First-principles data

## NiCu (R-3m), neutral H interstitial, 36-atom cell, Ni-rich
r²SCAN results
defect formation energy: 0.06 eV

## Pb<sub>2</sub>NiPtO<sub>6</sub> (R3), neutral V<sub>Pb</sub> center (site 1 of 2), 40-atom cell, from the pure elements
GGA-PBEsol results
remark: not the ground state
defect formation energy: 2.88 eV

## Y<sub>5</sub>LaAs<sub>6</sub> (C2/m), neutral He<sub>i</sub> center, 36-atom cell, from the pure elements
GGA-PBEsol results
defect formation energy: 1.70 eV

## ordered PbS<sub>0.5</sub>Se<sub>0.125</sub>Te<sub>0.375</sub> (P-1), neutral V<sub>Pb</sub> center (site 3 of 4), 32-atom cell, from the pure elements
HSE results
remark: doubtful: it includes the strain energy of another functional's geometry
defect formation energy: 2.50 eV

## Ga<sub>7</sub>Ag<sub>2</sub>Sr<sub>3</sub> (C2/m), neutral V<sub>Sr</sub> center (20-fold site), 36-atom cell, from the pure elements
r²SCAN results
defect formation energy: 2.29 eV

## cubic K3Bi (Fm-3m), neutral Cu interstitial, 32-atom cell, K-rich
AM05 results
remark: doubtful: it includes the strain energy of another functional's geometry
defect formation energy: 2.04 eV

## MgCaGe (P4/nmm), neutral Ge<sub>i</sub> center, 48-atom cell, from the pure elements
HSE results
remark: doubtful: it includes the strain energy of another functional's geometry
defect formation energy: 1.68 eV

## SnGe3Si12 (Cm), neutral Si interstitial, 48-atom cell, from the pure elements
optB86b-vdW results
remark: doubtful: it includes the strain energy of another functional's geometry
defect formation energy: 2.54 eV